Calculated properties

According to HSE06 on r2SCAN geometries, an O atom (neighbours Ga at 1.87 Å (which has 3 O), Ga at 1.95 Å (5 O), In at 2.12 Å (5 O); 2.69 Å from the defect) at interstitial H (charge -1; as H on metal; nearest metals Ga at 1.5 Å, In at 3.0 Å, In at 3.0 Å, Ga at 3.1 Å and Ga at 3.2 Å) in non-crystalline In-Ga oxide of metal composition In:Ga = 1:2 (remark: such values missed their lab check; a learned potential made the glass; usually not the lowest form at this charge) has a quadrupole coupling C_Q of ¹⁷O of -3.56 MHz and a field-gradient asymmetry η of 0.84.
According to r²SCAN, an O atom (bonded to 1 Ga and 2 Zn; 3.47 Å from the defect) at interstitial H (charge -1; as a hydroxyl; nearest metals Zn at 2.5 Å, Zn at 2.7 Å, Zn at 2.8 Å, Ga at 2.9 Å and Ga at 3.0 Å) in non-crystalline Ga-Zn oxide of metal composition Ga:Zn = 1:2 (remark: such values missed their lab check; a learned potential made the glass; it may ionize in a larger cell; metals trap two of the electrons, and in HSE06 such forms are almost never as stable as charge +1) has a quadrupole coupling C_Q of ¹⁷O of 4.54 MHz and a field-gradient asymmetry η of 0.64.
According to r²SCAN, an O atom (bonded to 1 In and 2 Ga; 2.17 Å from the defect) at interstitial H (charge +1; as a hydroxyl; nearest metals Ga at 2.4 Å, Zn at 2.4 Å, Ga at 2.6 Å, In at 2.9 Å and Ga at 3.1 Å) in amorphous multicomponent oxide with In, Ga and Zn cations in a mole ratio of 1:3:6 (remark: such values missed their lab check; a learned potential made the glass) has a quadrupole coupling C_Q of ¹⁷O of 4.17 MHz and a field-gradient asymmetry η of 0.43.
At the HSE06 on r2SCAN geometries level, an O atom (bonded to 2 In and 1 Zn at 1.96 to 2.07 Å) in amorphous In-Ga-Zn oxide (In:Ga:Zn = 3:1:2) (defect-free, quenched sample 4) (remark: such values missed their lab check; a learned potential made the glass) shows a quadrupole coupling C_Q of ¹⁷O of -4.56 MHz.
According to LAK on r2SCAN geometries, an O atom (bonded to 1 In, 1 Ga and 1 Zn; 3.87 Å from the defect) at interstitial H (charge -1; as H on metal; nearest metals In at 1.7 Å, Ga at 2.9 Å, In at 2.9 Å, Ga at 3.4 Å and Ga at 3.5 Å) in amorphous InGaZnO4 of low density (5.53 g/cm³) (remark: such values missed their lab check; a learned potential made the glass; usually not the lowest form at this charge; includes a lasting rearrangement of the glass) has a quadrupole coupling C_Q of ¹⁷O of 3.76 MHz.
According to r²SCAN, an O atom (bonded to 3 Ga; 3.75 Å from the defect) at interstitial H (charge -1; as a hydroxyl; nearest metals Ga at 2.5 Å, Ga at 2.5 Å, Ga at 2.6 Å, Ga at 2.7 Å and Ga at 2.7 Å) in glassy Ga2O3 (remark: such values missed their lab check; a learned potential made the glass; metals trap two of the electrons, and in HSE06 such forms are almost never as stable as charge +1; includes a lasting rearrangement of the glass) has a quadrupole coupling C_Q of ¹⁷O of 5.97 MHz and a field-gradient asymmetry η of 0.24.
According to HSE06 on r2SCAN geometries, an O atom (bonded to 1 Ga and 2 Zn at 1.82 to 1.94 Å) in amorphous multicomponent oxide with In, Ga and Zn cations in a mole ratio of 2:2:1 (defect-free, quenched sample 7) (remark: such values missed their lab check; a learned potential made the glass) has a quadrupole coupling C_Q of ¹⁷O of 4.81 MHz.
According to LAK on r2SCAN geometries, an O atom (bonded to 2 In and 1 Ga; 3.30 Å from the defect) at an O vacancy holding one H (charge +1; as H on metal; the missing O was bonded to 1 Ga and 2 Zn; nearest metals Ga at 1.8 Å, Zn at 2.0 Å, Zn at 2.3 Å, Zn at 2.9 Å and Zn at 3.2 Å) in amorphous multicomponent oxide with In, Ga and Zn cations in a mole ratio of 5:1:3 (remark: such values missed their lab check; a learned potential made the glass) has a quadrupole coupling C_Q of ¹⁷O of -3.86 MHz.
According to r²SCAN, an O atom (bonded to 2 Ga and 2 Zn; 3.55 Å from the defect) at an O vacancy holding one H (charge -1; as H on metal; the missing O was bonded to 2 In and 1 Ga; nearest metals Ga at 1.8 Å, In at 1.8 Å, In at 2.0 Å, Ga at 3.2 Å and Ga at 3.2 Å) in amorphous multicomponent oxide with In, Ga and Zn cations in a mole ratio of 1:3:2 (remark: such values missed their lab check; a learned potential made the glass; it may ionize in a larger cell; metals trap two of the electrons, and in HSE06 such forms are almost never as stable as charge +1) has a quadrupole coupling C_Q of ¹⁷O of -2.10 MHz and a field-gradient asymmetry η of 0.45.
According to LAK on r2SCAN geometries, an O atom (bonded to 3 Ga at 1.81 to 1.97 Å) in non-crystalline Ga-Zn oxide of metal composition Ga:Zn = 2:1 (defect-free, quenched sample 2) (remark: such values missed their lab check; a learned potential made the glass) has a quadrupole coupling C_Q of ¹⁷O of 4.29 MHz.
According to r2SCAN with semicore states, an O atom (bonded to 4 Zn at 1.95 to 2.07 Å) in amorphous multicomponent oxide with In, Ga and Zn cations in a mole ratio of 1:1:2 (defect-free, quenched sample 6) (remark: such values missed their lab check; a learned potential made the glass) has a quadrupole coupling C_Q of ¹⁷O of -2.66 MHz.
According to r2SCAN with semicore states, an O atom (bonded to 1 In and 2 Ga at 1.84 to 2.14 Å) in amorphous In-Ga-Zn oxide (In:Ga:Zn = 2:3:1) (defect-free, quenched sample 1) (remark: such values missed their lab check; a learned potential made the glass) has a quadrupole coupling C_Q of ¹⁷O of 5.94 MHz.
At the r²SCAN level, an O atom (bonded to 2 In and 1 Zn; 3.21 Å from the defect) at an O vacancy (charge +2; the missing O was bonded to 2 In and 2 Zn; nearest metals Zn at 2.2 Å, In at 2.4 Å, In at 2.5 Å, Zn at 2.7 Å and Ga at 3.4 Å) in amorphous In-Ga-Zn oxide (In:Ga:Zn = 3:1:1) (remark: such values missed their lab check; a learned potential made the glass) shows a quadrupole coupling C_Q of ¹⁷O of 4.24 MHz and a field-gradient asymmetry η of 0.62.
At the HSE06 on r2SCAN geometries level, an O atom (bonded to 4 Zn at 1.92 to 1.95 Å) in amorphous Ga-Zn oxide (Ga:Zn = 1:5) (defect-free, quenched sample 2) (remark: such values missed their lab check; a learned potential made the glass) shows a quadrupole coupling C_Q of ¹⁷O of 2.35 MHz.
According to r²SCAN, an O atom (bonded to 1 In and 2 Ga at 1.80 to 2.22 Å) in amorphous In-Ga oxide (In:Ga = 1:5) (defect-free, quenched sample 1) (remark: such values missed their lab check; a learned potential made the glass) has a quadrupole coupling C_Q of ¹⁷O of 5.59 MHz and a field-gradient asymmetry η of 0.68.
According to r2SCAN with semicore states, an O atom (bonded to 2 In and 2 Zn at 1.96 to 2.12 Å) in amorphous multicomponent oxide with In, Ga and Zn cations in a mole ratio of 4:2:3 (defect-free, quenched sample 4) (remark: such values missed their lab check; a learned potential made the glass) has a quadrupole coupling C_Q of ¹⁷O of -1.59 MHz.
At the HSE06 on r2SCAN geometries level, an O atom (bonded to 2 In and 2 Zn at 1.95 to 2.31 Å) in non-crystalline In-Zn oxide of metal composition In:Zn = 1:2 (defect-free, quenched sample 1) (remark: such values missed their lab check; a learned potential made the glass; the sign means little, as η is near 1) shows a quadrupole coupling C_Q of ¹⁷O of -2.44 MHz.
At the HSE06 on r2SCAN geometries level, an O atom (bonded to 3 In and 1 Ga; 3.17 Å from the defect) at interstitial H (charge -1; as H on metal; nearest metals In at 1.7 Å, In at 2.1 Å, Zn at 2.5 Å, In at 3.2 Å and In at 3.4 Å) in amorphous multicomponent oxide with In, Ga and Zn cations in a mole ratio of 2:1:1 (remark: such values missed their lab check; a learned potential made the glass; usually not the lowest form at this charge; includes a lasting rearrangement of the glass) shows a quadrupole coupling C_Q of ¹⁷O of 3.16 MHz.
At the HSE06 on r2SCAN geometries level, an O atom (bonded to 1 In and 2 Ga at 1.81 to 2.12 Å) in non-crystalline In-Ga oxide of metal composition In:Ga = 1:1 (defect-free, quenched sample 3) (remark: such values missed their lab check; a learned potential made the glass) shows a quadrupole coupling C_Q of ¹⁷O of 5.05 MHz.
At the r²SCAN level, an O atom (bonded to 3 In at 2.10 to 2.15 Å) (the higher in coupling of 2 such) in amorphous In-Ga-Zn oxide (In:Ga:Zn = 10:1:1) (defect-free, quenched sample 2) (remark: such values missed their lab check; a learned potential made the glass) shows a quadrupole coupling C_Q of ¹⁷O of 4.91 MHz and a field-gradient asymmetry η of 0.73.
According to r2SCAN with semicore states, an O atom (bonded to 1 Ga and 3 Zn at 1.84 to 2.11 Å) in amorphous multicomponent oxide with In, Ga and Zn cations in a mole ratio of 2:1:3 (defect-free, quenched sample 2) (remark: such values missed their lab check; a learned potential made the glass) has a quadrupole coupling C_Q of ¹⁷O of -2.61 MHz.
According to HSE06 on r2SCAN geometries, an O atom (bonded to 2 In and 2 Zn; 3.29 Å from the defect) at an O vacancy (charge 0; the missing O was bonded to 3 In; nearest metals In at 1.5 Å, In at 1.9 Å, In at 2.9 Å, In at 3.5 Å and In at 3.7 Å) in amorphous multicomponent oxide with In, Ga and Zn cations in a mole ratio of 4:1:1 (remark: such values missed their lab check; a learned potential made the glass; the structure isn't a minimum in HSE06) has a quadrupole coupling C_Q of ¹⁷O of 1.40 MHz.
At the LAK on r2SCAN geometries level, an O atom (bonded to 2 In and 2 Zn; 3.89 Å from the defect) at an O vacancy holding two H (charge 0; as two H on metals; the missing O was bonded to 4 In; nearest metals In at 2.1 Å, In at 2.2 Å, In at 2.2 Å, In at 2.3 Å and Zn at 3.5 Å) in non-crystalline In-Zn oxide of metal composition In:Zn = 1:1 (remark: such values missed their lab check; a learned potential made the glass) shows a quadrupole coupling C_Q of ¹⁷O of 1.80 MHz.
According to LAK on r2SCAN geometries, an O atom (bonded to 2 In and 1 Ga; 3.88 Å from the defect) at interstitial H (charge -1; as a hydroxyl; nearest metals Ga at 2.4 Å, Ga at 2.4 Å, Ga at 2.5 Å, In at 2.7 Å and In at 2.9 Å) in amorphous multicomponent oxide with In, Ga and Zn cations in a mole ratio of 1:4:1 (remark: such values missed their lab check; a learned potential made the glass; metals trap two of the electrons, and in HSE06 such forms are almost never as stable as charge +1; includes a lasting rearrangement of the glass; the sign means little, as η is near 1) has a quadrupole coupling C_Q of ¹⁷O of -4.95 MHz.